Simulation summary

Compound & Case & Functional & Remark & Result \\
\hline
the reaction Ir(cod)(Cp)* + O* → Ir(Cp)* + cyclo[CH(O)CH2CH2CHCHCH2CH2CH]* on Ir(211) & cod: 1,5-cyclooctadiene & harmonic transition-state theory on rev-vdW-DF2 & this method missed its lab check on barriers; a much lower path may exist; only an estimate, as no saddle converged & log10 of the forward rate constant in site⁻¹ s⁻¹ at 200 °C and unit coverages -43.6; log10 of the forward rate constant in site⁻¹ s⁻¹ at 300 °C and unit coverages -33.8; log10 of the forward rate constant in site⁻¹ s⁻¹ at 400 °C and unit coverages -26.9; log10 of the reverse rate coefficient in s⁻¹ per surface site at 300 °C, for unit coverages of the reacting species -55.9 \\
reaction CHF2Cl(g) + e⁻ → CF2Cl⁻(g) + H(g) & - & CCSD(T)//ωB97X-D3(BJ) & not checked against measurements & thermodynamic threshold energy at 0 K 2.29 eV \\
Ga dangling bond back-bonded to three As atoms near the Al2O3/In0.5Ga0.5As(110) interface & 1.1 Å into the In0.5Ga0.5As from interface 1, the upper (110) face of In0.5Ga0.5As against Al2O3 & hybrid DFT (HSE06) & one site in one model; shallow levels aren't counted & stable charge state for E_F from E_V to E_C in In0.5Ga0.5As 1 e \\
InGaZnO4 in the amorphous state & O atom (bonded to 2 In and 1 Zn; 2.96 Å from the defect) at an O vacancy holding two H (charge 0; as two H on metals; the missing O was bonded to 2 In, 1 Ga and 1 Zn; nearest metals In at 2.1 Å, Zn at 2.2 Å, Ga at 2.3 Å, In at 2.6 Å and Zn at 3.0 Å) & HSE06 on r2SCAN geometries & such values missed their lab check; a learned potential made the glass & C_Q(¹⁷O) 5.54 MHz \\
Ga2O3 in the amorphous state & O atom (of a hydroxyl; neighbours Ga at 1.89 Å (which has 4 O), Ga at 1.94 Å (5 O); H at 0.998 Å; 1.0 Å from the defect) at an O vacancy holding two H (charge +2; as one H on metal and a hydroxyl; the missing O was bonded to 3 Ga; nearest metals Ga at 1.8 Å, Ga at 1.9 Å, Ga at 2.2 Å, Ga at 2.8 Å and Ga at 2.9 Å) & LAK on r2SCAN geometries & such values missed their lab check; a learned potential made the glass & C_Q(¹⁷O) 4.58 MHz; electric-field-gradient (EFG) asymmetry η 0.79 \\
bare TiN(100) slab & reaction Mo(MeCp)(CO)2(NO) → O* + C8H7MoNO2* (Mo(MeCp)(CO)2(NO) = dicarbonyl(methylcyclopentadienyl)(nitrosyl)molybdenum) at a full inhibitor layer of acetylacetone (enol) (bound by Hacac → C5H7O2* + ½ H2; 3.4 per nm²), 1.78 nm² cell, gas at 10 Pa & transition-state theory on optB88-vdW//r2SCAN+rVV10 & not checked against measurements; with estimated vibrations & log10 of the reaction probability at 250 °C -19.1 \\
short-circuited W(110)/Pca2_1-Hf0.5Zr0.5O2(001)/W(110) heterostructure & 8 cation planes thick, ordered alloy, bcc W strained to fit the film, abrupt single-domain model, polarization counted from cubic fluorite, with 1/6 O removed for each outermost cation at its top interface, at the bottom electrode & PBEsol with a finer k-mesh on r2SCAN+rVV10 geometries & the same calculation in r2SCAN+rVV10 missed its lab check; includes any change in the interface's bonding & ΔΦ_B for electrons (P away from electrode − P toward electrode) -0.25 eV \\
elemental silicon & Pd_Si–H_i, net spin 0 μB at charge +1 and 1 μB at charge 0 & DD-r2SCAN & other motions may carry the capture; the carrier changes its orbital on the way; such barriers missed their lab check, and real ones can be far lower & Marcus hole-capture barrier, q = 0 0.17 eV \\